Simulation summary

Compound	Symmetry	Case	Theory	Half the trace of the surface stress tensor (tensile positive) [N/m]
PuOsB4(2 2 1)	Cmmm	terminated by 2 B, with B beneath	DFT-r2SCAN	2.8
Ca3IrO6(01-12)	R-3	CaO2-terminated, with Ca beneath	DFT-r2SCAN	-0.5
Ba4AuGa	P4/mmm	(101) surface, ending in half a plane of AuGa over 2 Ba	r2SCAN+rVV10	-0.2
CaZn2Sb2(10-12)	P-3m1	terminated by half a layer of Ca, with Zn beneath	r2SCAN+rVV10	0.2
Rb3Cu2Cl7(0 0 1)	Ccce	terminated by 2 Cl, with Rb3Cu2Cl3 beneath	r2SCAN+rVV10	0.2
Rb2MnCl4	I4/mmm	(001) surface, ending in Cl over Rb	r2SCAN+U+rVV10	0.1
SmRu2Ge2	I4/mmm	(101) surface, ending in Ge over Ru	DFT-r2SCAN	1.7
Sr3SiO5	P4/ncc	(100) surface, ending in Sr over O	DFT-r2SCAN	0.2